{"compound": "TaV2O6", "space_group": "No. 1", "method": "r²SCAN+U", "maximum on-site magnetic moment [Bohr magnetons]": 1.46, "magnetization [T]": 0.00, "ferromagnetic stabilization energy relative to the lowest competing magnetic order [meV per magnetic atom]": -2}
{"compound": "Ge23MoN32", "space_group": "No. 166", "method": "r²SCANh", "remark": "the magnetic order is undecided", "maximum on-site magnetic moment [Bohr magnetons]": 1.07, "magnetization [T]": 0.04}
{"compound": "Tm8Ni3Pt21", "space_group": "No. 225", "method": "r2SCAN meta-GGA", "remark": "4f moments left out; the magnetic order is undecided", "maximum on-site magnetic moment [Bohr magnetons]": 0.64, "magnetization [T]": 0.05, "spin polarization ratio at the Fermi energy (absolute value) [%]": 27, "ferromagnetic stabilization energy relative to the lowest competing magnetic order [meV per magnetic atom]": 3}
{"compound": "Ca2RuO6", "space_group": "No. 136", "method": "r2SCAN meta-GGA", "remark": "the magnetic order is undecided", "maximum on-site magnetic moment [Bohr magnetons]": 0.16, "magnetization [T]": 0.00, "ferromagnetic stabilization energy relative to the lowest competing magnetic order [meV per magnetic atom]": 0.0}
{"compound": "Bi2Se3", "space_group": "No. 59", "method": "r²SCAN+rVV10", "remark": "the magnetic order is undecided", "maximum on-site magnetic moment [Bohr magnetons]": 0.26, "magnetization [T]": 0.01, "spin polarization ratio at the Fermi energy (absolute value) [%]": 40, "ferromagnetic stabilization energy relative to the lowest competing magnetic order [meV per magnetic atom]": 0.0}
{"compound": "MnU4N8", "space_group": "No. 139", "method": "r2SCAN meta-GGA", "maximum on-site magnetic moment [Bohr magnetons]": 2.50, "magnetization [T]": 0.15, "ferromagnetic stabilization energy relative to the lowest competing magnetic order [meV per magnetic atom]": -35}
{"compound": "LiUO3", "space_group": "No. 161", "method": "r2SCAN meta-GGA", "maximum on-site magnetic moment [Bohr magnetons]": 0.92, "magnetization [T]": 0.00, "ferromagnetic stabilization energy relative to the lowest competing magnetic order [meV per magnetic atom]": -7}
{"compound": "Pb3HgRu4O14", "space_group": "No. 166", "method": "DFT (PBEsol)", "remark": "the magnetic order is undecided", "maximum on-site magnetic moment [Bohr magnetons]": 0.18, "magnetization [T]": 0.04, "spin polarization ratio at the Fermi energy (absolute value) [%]": 1, "ferromagnetic stabilization energy relative to the lowest competing magnetic order [meV per magnetic atom]": 1}